NH2/NH-terminated β-Si3N4(0001) (6.0 and 6.0 nm⁻², respectively), reaction N-GaEt2* + N2H4 → N-GaEt(NHNH2)* + C2H6 (co-reactant's ligand exchange; following N-H* + GaEt3 → N-GaEt2* + C2H6; the grafted Ga is bonded to one N and one NH2 of the surface), simulation box cross-sectional area: 1.50 nm2 by HSE06-D3(BJ)//r2SCAN+rVV10 with a ωB97M-V cluster correction (remark: r2SCAN+rVV10 missed its lab check on barriers) → Ea (from the adsorbed state) 1.89 eV, energy of the activated complex with the isolated reactants taken as zero 1.35 eV, reverse barrier from an intermediate 2.24 eV
the reaction SiH3CH3* → SiH2CH3* + H* on Co/Si-terminated CoSi(100) precovered with 0.6 iPr-dad per nm², 1.56 nm² cell, iPr-dad: 1,4-diisopropyl-1,4-diazabutadiene by rev-vdW-DF2 (remark: this method missed its lab check on clean surfaces' barriers) → Ea,rev (from separately adsorbed products) 0.78 eV, transition-state energy referenced to the vapor-phase reactant -1.02 eV